DFT results

formula	space group	case	theory	remark	result
B2 RhAl	Pm-3m	-	PBEsol	not checked against measurements	electron-phonon coupling constant λ 0.116; transport electron-phonon coupling constant λ_tr 0.102; logarithmic average phonon energy ω_log 20.7 meV
gas-phase reaction As(NMe2)3 → AsH(NMe2)2 + MeN=CH2	-	-	ωB97M-V//PBE0-D3(BJ)	not checked against measurements	activation enthalpy at 298 K (one step) 323.9 kJ/mol; Gibbs energy of activation at 298 K and 1 bar (one step) 324 kJ/mol; Gibbs energy of activation at 500 K and 1 bar (one step) 323 kJ/mol; Gibbs energy of activation at 700 K and 1 bar (one step) 322 kJ/mol
interstitial H near the interface of SiO2 on Si(001) under 1.5% biaxial compression	-	8.3 Å into the Si from interface 1, bonded to 2 Si at charge +1, bonded to 1 Si at charge -1	TASK	one site in one model; the same calculation in HSE06 missed its lab check	effective correlation energy U (charge 0) -0.13 eV
w-AlN	-	Al-site B neighboring interstitial H, charge -1, Cs symmetry, local vibrational mode: the 2nd highest of 5, a bend or wag of H across its bond to B	HSE06 at r2SCAN's lattice	-	harmonic wavenumber 1676 cm-1
gas-phase reaction GeF4 + NH3 → GeF3(NH2) + HF	-	-	ωB97M-V//PBE0-D3(BJ)	not checked against measurements	reaction enthalpy at 298 K 18.4 kJ/mol; Gibbs energy of reaction at 298 K and 1 bar 13 kJ/mol; Gibbs energy of reaction at 500 K and 1 bar 9 kJ/mol; Gibbs energy of reaction at 700 K and 1 bar 5 kJ/mol
SiH4 adsorbed on (CH3)3CN-precovered Mo(110) with 2.9 (CH3)3CN per nm²	-	lateral cell area: 1.75 nm²	RPBE//rev-vdW-DF2	the same calculation in rev-vdW-DF2 missed its lab check on clean surfaces; it may split as it lands; an adsorbed state may be short-lived; the clean surface's cell may differ in width	change in adsorption energy from the clean surface (positive if weaker) 0.67 eV
clean TiN(100)	-	reaction toluidine → C7H8N* + H* (by N-H scission, with the H going to the surface's N; toluidine = p-toluidine), slab cell with a surface area of 1.16 nm²	optB88-vdW//r2SCAN+rVV10	r2SCAN+rVV10 missed its lab check on barriers	activation barrier (from the adsorbed state) 0.97 eV; transition-state energy (relative to the separated reactants) -0.51 eV
the gas-phase reaction In(OMe) → In + OMe	-	-	a collision-limit estimate on ωB97M(2)//PBE0-D3(BJ)	not checked against measurements; spin-orbit coupling is treated only roughly	log10 of an upper bound on the high-pressure rate constant in s⁻¹ (200 °C) -21.6; log10 of an upper bound on the high-pressure rate constant in s⁻¹ (300 °C) -15.1; log10 of an upper bound on the high-pressure rate constant in s⁻¹ (400 °C) -10.6
clean (001) surface of silicon with 2×1 periodicity	-	reaction P (second layer) + Si (top layer) → P (top layer) + Si (second layer) (direct exchange between the top two layers; the two bonded atoms swap places directly, with no adatom or vacancy to help), lateral cell area of 2.36 nm²	rev-vdW-DF2//r2SCAN+rVV10	not checked against measurements; a bare dimer is flat rather than buckled in some state	reaction energy (to the product, at the best site found) -0.59 eV
interstitial F in amorphous InGaZnO4 (cooled at 3 K/ps)	-	at a site where it rests at charge -1 as a fluoride ion, with F bonded to In at 2.12 Å, In at 2.22 Å, Fermi level at the conduction band minimum, against ½F2	HSE06	a learned potential made the glass; not checked against measurements; one site in one model	formation energy (charge -1) -3.05 eV
vacancy-compensated Ca-doped Pca2₁ ZrO2, Ca on 3.12% of cation sites and vacancies on 1.56% of O sites	-	(001) thin film under -1% biaxial strain, one quasirandom Zr31CaO63 supercell	PBEsol	not checked against measurements	mean static permittivity (at fixed strain) 25.5; static permittivity normal to the film (at fixed strain) 28.0; mean optical permittivity 5.44; static permittivity along the long axis a (at fixed strain) 21.8; static permittivity along b (at fixed strain) 26.7; static permittivity along the polar axis c (at fixed strain) 28.0
amorphous In-Ga-Zn oxide (In:Ga:Zn = 2:2:1)	-	O atom (bonded to 1 In, 1 Ga and 2 Zn at 1.87 to 2.22 Å), defect-free, quenched sample 7	r2SCAN	such values missed their lab check; a learned potential made the glass	quadrupole coupling C_Q of ¹⁷O 4.71 MHz; field-gradient asymmetry η 0.66